Computed values

Compound  Space group  System  Method  Remark  Result
Nb3Ni5Sb5  C2  neutral Ni-on-Nb antisite (site 2 of 2), 26-atom cell  r2SCAN  doubtful: the moment doesn't fit the electron count, so bands are partly filled on this k-mesh  net spin magnetisation per cell 1.431 Bohr magnetons; largest single-site spin moment (m_max) 0.808 Bohr magnetons
AsLiRb₂  Cmcm  Mn substitutional on Li (Mn(Li)), substituted fraction x = 1/8  PBEsol  -  net spin magnetisation per cell 4.009 Bohr magnetons; largest single-site spin moment (m_max) 3.720 Bohr magnetons
C₃Mg₂  Pnnm  Re substitutional on Mg (Re(Mg)), x_Re = 12.5%  TASK  -  net spin magnetisation per cell 1 Bohr magnetons; largest single-site spin moment (m_max) 0.579 Bohr magnetons
As₂Cd  I4₁22  Ru substitutional on Cd (Ru(Cd)), substituted fraction x = 1/8  AM05  -  net spin magnetisation per cell 1.927 Bohr magnetons; largest single-site spin moment (m_max) 1.177 Bohr magnetons
BaCaO₈Ru₂  R3̄  neutral interstitial H atom (Hᵢ), 36-atom simulation cell  r2SCAN  -  net spin magnetisation per cell 11 Bohr magnetons; largest single-site spin moment (m_max) 0.941 Bohr magnetons
ScInN2  Pmmm  neutral In vacancy (site 1 of 2), 24-atom cell  PBEsol  doubtful: the moment doesn't fit the electron count, so bands are partly filled on this k-mesh  net spin magnetisation per cell 1.404 Bohr magnetons; largest single-site spin moment (m_max) 0.306 Bohr magnetons
Al₅As₃Se₃  Pm  neutral As vacancy (V(As)) (site 2 of 2), 33-atom simulation cell  rMS-RPBEl  -  net spin magnetisation per cell 1 Bohr magnetons; largest single-site spin moment (m_max) 0.085 Bohr magnetons
MnO₆Y₂Zn  C2/m  neutral O self-interstitial (Oᵢ), 40-atom simulation cell  PBEsol  -  net spin magnetisation per cell 14 Bohr magnetons; largest single-site spin moment (m_max) 2.488 Bohr magnetons
Ga8TeSe5S2  P1  Ge substituting for Ga (site 6 of 8), 1 in 16  r2SCAN+D3(BJ)  doubtful: the moment doesn't fit the electron count, so bands are partly filled on this k-mesh  net spin magnetisation per cell 0.766 Bohr magnetons; largest single-site spin moment (m_max) 0.084 Bohr magnetons
AgCl₆KOs  P312  I substitutional on Cl (I(Cl)), substituted fraction x = 1/18  r2SCAN+rVV10  -  net spin magnetisation per cell 6 Bohr magnetons; largest single-site spin moment (m_max) 1.492 Bohr magnetons
ordered InSe₀.₇₅S₀.₂₅  -  As substitutional on Se (As(Se)) (site 3 of 3) in a sheet, substituted fraction x = 1/12  r2SCAN+D3(BJ)  -  net spin magnetisation per cell 1 Bohr magnetons; largest single-site spin moment (m_max) 0.339 Bohr magnetons
Ag₂In₂S₃Te  C2  As substitutional on Te (As(Te)), x_As = 20%  HISS  -  net spin magnetisation per cell 1 Bohr magnetons; largest single-site spin moment (m_max) 0.406 Bohr magnetons
As₃Ga₅InP₃  P3m1  Pb substitutional on In (Pb(In)), substituted fraction x = 1/4  r2SCAN  doubtful  net spin magnetisation per cell 0.734 Bohr magnetons; largest single-site spin moment (m_max) 0.110 Bohr magnetons
CrIr₃  Pm3̄m  Si substitutional on Cr (Si(Cr)), substituted fraction x = 1/8  r2SCAN  doubtful  net spin magnetisation per cell 9.113 Bohr magnetons
Li₂S₄ThTl₂  C2/m  neutral S on the Tl site (S(Tl)), 36-atom simulation cell  PBEsol  -  net spin magnetisation per cell 0.919 Bohr magnetons; largest single-site spin moment (m_max) 0.146 Bohr magnetons
S₃Se₄Zn₇  R3m  P substitutional on Se (P(Se)) (site 2 of 4), substituted fraction x = 1/12  PBEsol  doubtful: the moment doesn't fit the electron count, so bands are partly filled on this k-mesh  net spin magnetisation per cell 0.554 Bohr magnetons; largest single-site spin moment (m_max) 0.094 Bohr magnetons
cubic BaO₃Zr  Pm3̄m  P substitutional on O (P(O)), x_P = 8.33%  TASK  -  net spin magnetisation per cell 0.996 Bohr magnetons; largest single-site spin moment (m_max) 0.346 Bohr magnetons
In2PAs  P3m1  Si substituting for P (site 3 of 4), 1 in 12  PBEsol  doubtful  net spin magnetisation per cell 0.172 Bohr magnetons; largest single-site spin moment (m_max) 0.022 Bohr magnetons
BaLi₂SSe₃Si  Cm  Sb substitutional on Se (Sb(Se)) (site 1 of 2), substituted fraction x = 1/12  WC  -  net spin magnetisation per cell 1 Bohr magnetons; largest single-site spin moment (m_max) 0.547 Bohr magnetons
BaMnSe₃Zn  Cmcm  -  r2SCAN+rVV10  -  net spin magnetisation per cell 30 Bohr magnetons; largest single-site spin moment (m_max) 4.612 Bohr magnetons
hexagonal-diamond Ge  P63/mmc  Mn substituting for Ge, 1 in 48  LC-ωPBE  doubtful: the k-mesh, or the interpolation on it, may be too coarse  net spin magnetisation per cell 3 Bohr magnetons; largest single-site spin moment (m_max) 3.902 Bohr magnetons
Cu₂H₃KO₁₀Se₂  C2/m  neutral Cu vacancy (V(Cu)), 36-atom simulation cell  OFR2  -  net spin magnetisation per cell 1 Bohr magnetons; largest single-site spin moment (m_max) 0.646 Bohr magnetons
AgGa₂S₅Sb  -  Sn substitutional on Sb (Sn(Sb)) in a sheet, substituted fraction x = 1/4  r2SCAN  doubtful  net spin magnetisation per cell 0.001 Bohr magnetons; largest single-site spin moment (m_max) 0.000 Bohr magnetons
CsF₄Fe  P4/nmm  neutral Cs vacancy (V(Cs)) (site 1 of 2), 24-atom simulation cell  LAK  not the ground state  net spin magnetisation per cell 19 Bohr magnetons; largest single-site spin moment (m_max) 4.160 Bohr magnetons